Calculated properties

- low-density amorphous InGaZnO4 (5.24 g/cm³), O atom (bonded to 1 In and 2 Ga; 3.78 Å from the defect) at interstitial H (charge +1; as a hydroxyl; nearest metals Ga at 2.3 Å, Zn at 2.6 Å, Zn at 2.8 Å, Ga at 3.3 Å and In at 3.5 Å): DFT (r2SCAN) (remark: such values missed their lab check; a learned potential made the glass) ¹⁷O quadrupole coupling C_Q (eQV_zz/h) 5.21 MHz, ηQ 0.63